Computed values

formula; symmetry; case; functional; remark; result
ordered Cd₀.₇₅Zn₀.₂₅S₀.₅Se₀.₅; Cmm2; Sb substituting for Se, substitution level 1/8; AM05; doubtful: it includes the strain energy of another functional's geometry; substitutional energy 2.41 eV
RuCo₂Ni₃Al₆; Pmm2; -; r2SCAN; -; magnetization M 0.11 μB per atom
B2 TiRu; Pm-3m; Ag substituting for Ti, 1 in 16; HSE06; -; DOS within ~0.4 eV of E_F 0.253 states/eV per atom
W₃SeO₁₂; R3̄; -; HSE06; doubtful: it includes the strain energy of another functional's geometry; mixing energy relative to WO₃ and SeO₃ in the R3̄c structure -2.742 meV/atom
CdHg6Te7; Cm; Bi substituting for Te (site 2 of 7), 1 in 21; r2SCAN; -; "lattice parameter a 15.46 angstrom; lattice constant b 4.630 angstrom; cell parameter along the c axis 13.98 angstrom; mean distance between the dopant and its 4 nearest neighbours 2.828 angstrom; change in average atomic volume 0.187 %"
AgSe₂O₅; P1̄; neutral vacant O site (site 5 of 5), 32-atom supercell, referenced to the pure elements; HSE06+D3(BJ); doubtful: it includes the strain energy of another functional's geometry; E_f 0.77 eV
MnNi3; I4/mmm; (100) surface, 8.8 Å film; GAM; -; WF 4.33 eV
BaScAuS3; P21/m; (010) surface, 5.9 Å film; HISS; -; calculated band gap 2.47 eV
K₄W₂OCl₁₀; Fmmm; Se substituting for Cl (3-fold site), substitution level 1/20; HSE06; doubtful: the cells may differ in a second way, such as a distortion that only some of them made, so their differences needn't come from the stated change; DOS within ~0.4 eV of E_F 0.237 states/eV per atom
CoNi₄; I4/m; (101)-oriented surface, film 8.8 angstroms in thickness; HSE06; doubtful: it includes the strain energy of another functional's geometry; E_surf 1.95 J/m2
Pt₃Ag; R3̄m; (112̄0)-oriented surface, film 4.1 angstroms in thickness; r2SCAN+SOC; doubtful: it includes the strain energy of another functional's geometry; E_surf 1.93 J/m2
PdAsO₄; I4₁md; -; PBEsol; -; lowest optical phonon frequency at Γ (imaginary shown as negative) 73.57 cm⁻¹
TiAu₃Zn₃; R3̄; -; MACE-MPA-0 (machine-learned potential); -; lowest optical phonon frequency at Γ (imaginary shown as negative) 38.01 cm⁻¹
Hf5CrN6; P2/m; neutral Hf vacancy (site 1 of 3), 24-atom cell; HLE17; -; "DOS within ~0.4 eV of E_F 0.355 states/eV per atom; near-E_F spin polarization 39.53 %; total spin moment m_s of the cell 6.598 μB; maximum site-projected spin moment 3.388 μB"
Sc₄Ir₂Pt; R3̄m; -; LDA; -; DOS within ~0.4 eV of E_F 0.511 states/eV per atom
MnCo₂Ge; P4/mmm; neutral vacant Mn site, 32-atom supercell, referenced to the pure elements; r2SCAN; -; E_f 3.10 eV
Co2ZrGe2; I4/mmm; (100) surface, 7.5 Å film; r2SCAN; -; WF 4.48 eV
Ba2InGa3; Fmmm; neutral In-on-Ga antisite (site 1 of 2), 24-atom cell; r2SCAN; -; DOS within ~0.4 eV of E_F 0.544 states/eV per atom
ErRu₂Sn; I4/mmm; -; PET-OMat-S (machine-learned potential); -; volume 17.8 Å3/atom
ordered Cd₀.₅Hg₀.₅S; Pmc2₁; (010)-oriented surface, film 7.2 angstroms in thickness; PBEsol+D3(BJ); -; ionisation energy 5.89 eV
ScPt₂Zn₃; P6/mmm; neutral vacant Sc site, 36-atom supercell, referenced to the pure elements; MACE-MPA-0 (machine-learned potential); -; E_f 3.79 eV
Ag₂PbBr₄; C2/m; (110)-oriented surface, film 4.2 angstroms in thickness; r2SCAN; -; ionisation energy 6.48 eV
Ta₂NbW₄; Cm; neutral W-on-Ta antisite defect (14-fold site), supercell of 28 atoms; PBEsol; -; DOS within ~0.4 eV of E_F 0.599 states/eV per atom
MgHfIr2; Fm-3m; (110) surface, 11.2 Å film; MS1; doubtful: it includes the strain energy of another functional's geometry; E_surf 2.34 J/m2
In₂AlN₃; P6₃mc; neutral vacant N site (next to 3 Al and 1 In), supercell of 48 atoms; HSE06; -; "calculated maximum bandgap in the neighbourhood of the Fermi energy 1.582 eV; calculated HOMO-LUMO gap 0.000 eV"
cubic Laves phase TiCo₂; -; Cd substituting for Co, substitution level 1/16; PBEsol; -; "DOS within ~0.4 eV of E_F 1.410 states/eV per atom; near-E_F spin polarization -1.19 %"
h-yttrium indium oxide; -; Ta substituting for Y (site 2 of 2), substitution level 1/6; PBEsol; -; substitutional energy 3.35 eV
Hf₂ZrSnS₈; Pm; ultrathin sheet, 2 ML; r2SCAN+D3(BJ); -; "avg. NN distance r_NN 2.536 angstrom; separation of the outermost nuclei along the surface normal 8.977 angstrom; average spacing between adjacent layers 5.938 angstrom"
Mg4NiO5; C2/m; (100) surface, 4.3 Å film; vdW-DF2; -; WF 4.62 eV
Ca₃Sn; P6₃/m; -; r2SCAN+D3(BJ); -; DOS within ~0.2 eV of E_F 0.297 states/eV per atom
TaNi₆Cu₅; P2/m; -; r2SCAN; -; "lattice parameter a 4.274 angstrom; lattice constant b 5.213 angstrom; cell parameter along the c axis 6.156 angstrom; ρ_calc 10.33 g/cm3; avg. NN distance r_NN 2.471 angstrom; lattice parameter β (conventional cell) 94.41 deg"
Hg₃S₂Se; Cmc2₁; (010)-oriented surface, film 10.9 angstroms in thickness; BEEF-vdW; -; electron affinity (EA) 5.17 eV